{"compound": "adsorbate-free β-Ga₂O₃(010)", "system": "surface Ga atom (bonded to 3 O, and to N of the adsorbate; 0.1 Å below the adsorbate-free surface's top heavy atom) beside the adsorbed product of the step NH3 → NH2* + H* (NH3 dissociates at a bond to H), coverage 0.73 per nm²", "method": "r2SCAN+rVV10", "remark": "the surface is metastable, as it has a lower form; the product may have lower forms", "shortest bond length Ga-O [Å]": 1.82, "longest bond length Ga-O [Å]": 1.89, "bond length Ga-N (to the adsorbate) [Å]": 1.96}